{"formula": "Ge2Cu3ZnO6", "sg": "P4mm", "case": "on the lattice of Ge2Sn3ZnO6", "xc": "HSE", "remark": "doubtful", "net magnetic moment [μB per atom]": 0.25}
{"formula": "MnV2S2Se2", "sg": "C2/m", "case": "spins parallel", "xc": "LDA", "net magnetic moment [μB per atom]": 0.28}
{"formula": "VNi₈", "sg": "I4/mmm, No. 139", "xc": "MVS", "remark": "doubtful", "net magnetic moment [μB per atom]": 0.33}
{"formula": "MnFePtNi₅", "sg": "Amm2, No. 38", "xc": "LDA", "net magnetic moment [μB per atom]": 1.17}
{"formula": "MnSnGe", "sg": "I4mm, No. 107", "case": "up-up-down-down antiferromagnetic order", "xc": "LDA", "net magnetic moment [μB per atom]": 0.00}
{"formula": "D019 WCo₃", "sg": "P6₃/mmc, No. 194", "xc": "HSE", "net magnetic moment [μB per atom]": 0.63}
{"formula": "Lu₄Sc₂CoO₁₂", "sg": "P1, No. 1", "xc": "r2SCAN+rVV10", "net magnetic moment [μB per atom]": 0.16}
{"formula": "Co₈NiAg", "sg": "P3m1, No. 156", "xc": "GGA-PBEsol", "net magnetic moment [μB per atom]": 1.36}
{"formula": "W2Fe3As", "sg": "P63/mmc", "case": "spins parallel", "xc": "LDA", "net magnetic moment [μB per atom]": 0.48}
{"formula": "MnNi₂Co", "sg": "I4/mmm, No. 139", "xc": "GGA-PBEsol", "net magnetic moment [μB per atom]": 1.20}
{"formula": "γ-MnO₂", "sg": "C2/m, No. 12", "xc": "GGA-PBEsol", "remark": "not the ground state", "net magnetic moment [μB per atom]": 1.00}
{"formula": "TaOsAgO₆", "sg": "P312, No. 149", "case": "(0001) in-plane biaxial strain of +2%, no out-of-plane cell relaxation", "xc": "HSE", "net magnetic moment [μB per atom]": 0.22}